Computed values

Calculations on Al7Cu4Ru in R-3m, No. 166 with time-dependent r²SCAN yield a position of the main maximum of −Im(1/ε) in TD-DFT of 17.1 eV. Calculations on BeYb2Si2O7 in P-421m, No. 113 with r²SCAN yield a ρ of 6.27 g cm⁻³, a formation energy with respect to competing phases of 16 meV per atom and an atomization energy per atom of 6.25 eV atom⁻¹. With r²SCAN, fully quasi-harmonic, we obtain for BiBaO2Cl in Cmcm, No. 63 a direction-averaged CLTE at room temperature (full QHA with r2SCAN) of 23.3 ppm/K. With r²SCAN+rVV10, we obtain for Sn2TeCl2 in P-3m1, No. 164 a cell volume per atom of 29.9 Å3/atom.